At the PBE+rVV10L level, a freestanding sheet of Ti2Se3S shows a conduction band minimum below the vacuum level of 5.70 eV.
At the PET-MAD-S 1.6 (machine-learned potential) level, triclinic In3Al3P3Sb2As (P1) shows a longitudinal sound velocity v_l (polycrystalline) of 4.771 km s⁻¹, a polycrystalline transverse sound velocity of 2.661 km s⁻¹ and a Debye temperature from elastic constants of 297.9 K.
According to PET-OMat-S (machine-learned potential), trigonal Ge7Sn (P3m1) has an average volume per atom of 25.5 Å³/atom.
Experiment gives unstrained GeO2 (rutile, P42/mnm) a highest zone-centre phonon of 870 cm⁻¹ (single crystal, B2g, Raman). At the PBEsol level, rutile germanium(IV) oxide (+1.2% (001) biaxial strain) (remark: without LO-TO splitting) shows a highest-frequency Γ mode without LO–TO splitting of 796 cm^-1.